Simulation summary

Q: What does transition-state theory on PBE0-D3(BJ) give for the gas-phase reaction Sn(iPr)(NMe2)3 + NH3 → Sn(iPr)(NH2)(NMe2)2 + HNMe2 (remark: not checked against measurements; the barrier from the reactants' complex may be much higher)?
A: The log10 of the rate per molecule in s⁻¹ under 100 Pa of the co-reactant (200 °C) is -2.5, the log10 of the rate per molecule in s⁻¹ under 100 Pa of the co-reactant (300 °C) is -1.6 and the log10 of the rate per molecule in s⁻¹ under 100 Pa of the co-reactant (400 °C) is -0.9.

Task: estimate the transition-state theory on ωB97M(2)//PBE0-D3(BJ) result for the gas-phase reaction TaBr5 + SiH4 → TaHBr4 + SiH3Br (remark: not checked against measurements).
Answer: log10 of the rate per molecule in s⁻¹ under 100 Pa of the co-reactant (200 °C) -5.2, log10 of the rate per molecule in s⁻¹ under 100 Pa of the co-reactant (300 °C) -3.8 and log10 of the rate per molecule in s⁻¹ under 100 Pa of the co-reactant (400 °C) -2.8

Q: What does transition-state theory on ωB97M-V//PBE0-D3(BJ) give for the gas-phase reaction GaMe2(OiPr) + NH3 → GaMe(NH2)(OiPr) + CH4 (remark: not checked against measurements; the barrier from the reactants' complex may be much higher)?
A: The log10 of the rate per molecule in s⁻¹ under 100 Pa of the co-reactant (200 °C) is -8.2, the log10 of the rate per molecule in s⁻¹ under 100 Pa of the co-reactant (300 °C) is -6.4 and the log10 of the rate per molecule in s⁻¹ under 100 Pa of the co-reactant (400 °C) is -5.1.

Task: estimate the transition-state theory on PBE0-D3(BJ) result for the gas-phase reaction BMe3 + NH3 → BMe2(NH2) + CH4 (remark: not checked against measurements; the barrier from the reactants' complex may be much higher).
Answer: log10 of the rate per molecule in s⁻¹ under 100 Pa of the co-reactant (200 °C) -7.4, log10 of the rate per molecule in s⁻¹ under 100 Pa of the co-reactant (300 °C) -5.7 and log10 of the rate per molecule in s⁻¹ under 100 Pa of the co-reactant (400 °C) -4.4

Q: What does transition-state theory on ωB97M-V//PBE0-D3(BJ) give for the gas-phase reaction Zr(NEt2)4 + HF → ZrF(NEt2)3 + HNEt2 (remark: not checked against measurements; the reactants first form a complex; the barrier from the reactants' complex may be much higher)?
A: The log10 of the rate per molecule in s⁻¹ under 100 Pa of the co-reactant (200 °C) is 6.4, the log10 of the rate per molecule in s⁻¹ under 100 Pa of the co-reactant (300 °C) is 5.6 and the log10 of the rate per molecule in s⁻¹ under 100 Pa of the co-reactant (400 °C) is 5.1.

Task: estimate the transition-state theory on ωB97M(2)//PBE0-D3(BJ) result for the gas-phase reaction Cu(dmap)2 + NH3 → Cu(NH2)(dmap) + Hdmap (dmap: 1-dimethylamino-2-propoxo) (remark: not checked against measurements; the saddle lies below the separated products; the barrier from the reactants' complex may be much higher).
Answer: log10 of the rate per molecule in s⁻¹ under 100 Pa of the co-reactant (200 °C) -3.8, log10 of the rate per molecule in s⁻¹ under 100 Pa of the co-reactant (300 °C) -2.8 and log10 of the rate per molecule in s⁻¹ under 100 Pa of the co-reactant (400 °C) -2.1

Task: estimate the transition-state theory on PBE0-D3(BJ) result for the gas-phase reaction SiPh(OMe)3 + NH3 → SiPh(NH2)(OMe)2 + MeOH (remark: not checked against measurements; the barrier from the reactants' complex may be much higher).
Answer: log10 of the rate per molecule in s⁻¹ under 100 Pa of the co-reactant (200 °C) -11.1, log10 of the rate per molecule in s⁻¹ under 100 Pa of the co-reactant (300 °C) -8.8 and log10 of the rate per molecule in s⁻¹ under 100 Pa of the co-reactant (400 °C) -7.2

Task: estimate the transition-state theory on PBE0-D3(BJ) result for the gas-phase reaction AlCl3 + HF → AlFCl2 + HCl (remark: not checked against measurements; the saddle lies below the separated products; the reactants first form a complex; the barrier from the reactants' complex may be much higher).
Answer: log10 of the rate per molecule in s⁻¹ under 100 Pa of the co-reactant (400 °C) 6.5

Q: What does transition-state theory on ωB97M-V//PBE0-D3(BJ) give for the gas-phase reaction SiMe3(NMe2) + HF → SiMe2F(NMe2) + CH4 (remark: not checked against measurements; the barrier from the reactants' complex may be much higher)?
A: The log10 of the rate per molecule in s⁻¹ under 100 Pa of the co-reactant (200 °C) is -12.0, the log10 of the rate per molecule in s⁻¹ under 100 Pa of the co-reactant (300 °C) is -9.6 and the log10 of the rate per molecule in s⁻¹ under 100 Pa of the co-reactant (400 °C) is -7.8.

Task: estimate the transition-state theory on PBE0-D3(BJ) result for the gas-phase reaction HfCp2Me2 + NH3 → HfCp2Me(NH2) + CH4 (remark: not checked against measurements; the barrier from the reactants' complex may be much higher).
Answer: log10 of the rate per molecule in s⁻¹ under 100 Pa of the co-reactant (200 °C) -6.2, log10 of the rate per molecule in s⁻¹ under 100 Pa of the co-reactant (300 °C) -4.7 and log10 of the rate per molecule in s⁻¹ under 100 Pa of the co-reactant (400 °C) -3.7

Task: estimate the transition-state theory on r2SCAN-D4//PBE0-D3(BJ) result for the gas-phase reaction RhCp(chd) + H2 → RhH(chd) + CpH (chd: 1,3-cyclohexadiene) (remark: not checked against measurements; the saddle lies below the separated products; oxidative addition wasn't searched).
Answer: log10 of the rate per molecule in s⁻¹ under 100 Pa of the co-reactant (200 °C) -16.0, log10 of the rate per molecule in s⁻¹ under 100 Pa of the co-reactant (300 °C) -11.4 and log10 of the rate per molecule in s⁻¹ under 100 Pa of the co-reactant (400 °C) -8.2

Task: estimate the transition-state theory on CCSD(T)//PBE0-D3(BJ) result for the gas-phase reaction BiF3 + H2O → BiF2(OH) + HF (remark: not checked against measurements; the saddle lies below the separated products; the barrier from the reactants' complex may be much higher).
Answer: log10 of the rate per molecule in s⁻¹ under 100 Pa of the co-reactant (200 °C) 1.5, log10 of the rate per molecule in s⁻¹ under 100 Pa of the co-reactant (300 °C) 1.7 and log10 of the rate per molecule in s⁻¹ under 100 Pa of the co-reactant (400 °C) 1.8

Task: estimate the transition-state theory on ωB97M(2)//PBE0-D3(BJ) result for the gas-phase reaction BaCp2 + H2O → BaCp(OH) + CpH (remark: not checked against measurements; the saddle lies below the separated products; the barrier from the reactants' complex may be much higher).
Answer: log10 of the rate per molecule in s⁻¹ under 100 Pa of the co-reactant (200 °C) -0.7, log10 of the rate per molecule in s⁻¹ under 100 Pa of the co-reactant (300 °C) -0.1 and log10 of the rate per molecule in s⁻¹ under 100 Pa of the co-reactant (400 °C) 0.3

Q: What does transition-state theory on r2SCAN-D4//PBE0-D3(BJ) give for the gas-phase reaction Ga(dmap) + H2O → Ga(OH) + Hdmap (dmap: 1-dimethylamino-2-propoxo) (remark: not checked against measurements; the saddle lies below the separated products; the reactants first form a complex; the barrier from the reactants' complex may be much higher)?
A: The log10 of the rate per molecule in s⁻¹ under 100 Pa of the co-reactant (200 °C) is 4.1, the log10 of the rate per molecule in s⁻¹ under 100 Pa of the co-reactant (300 °C) is 4.1 and the log10 of the rate per molecule in s⁻¹ under 100 Pa of the co-reactant (400 °C) is 3.8.

Q: What does transition-state theory on PBE0-D3(BJ) give for the gas-phase reaction Sr(C5Me5)2 + H2O → Sr(C5Me5)(OH) + C5Me5H (remark: not checked against measurements; the saddle lies below the separated products; the reactants first form a complex; the barrier from the reactants' complex may be much higher)?
A: The log10 of the rate per molecule in s⁻¹ under 100 Pa of the co-reactant (200 °C) is 3.0, the log10 of the rate per molecule in s⁻¹ under 100 Pa of the co-reactant (300 °C) is 3.0 and the log10 of the rate per molecule in s⁻¹ under 100 Pa of the co-reactant (400 °C) is 3.0.

Task: estimate the transition-state theory on ωB97M-V//PBE0-D3(BJ) result for the gas-phase reaction SiHMe(OEt)2 + HF → SiMeF(OEt)2 + H2 (remark: not checked against measurements; the barrier from the reactants' complex may be much higher).
Answer: log10 of the rate per molecule in s⁻¹ under 100 Pa of the co-reactant (200 °C) -8.4, log10 of the rate per molecule in s⁻¹ under 100 Pa of the co-reactant (300 °C) -6.5 and log10 of the rate per molecule in s⁻¹ under 100 Pa of the co-reactant (400 °C) -5.2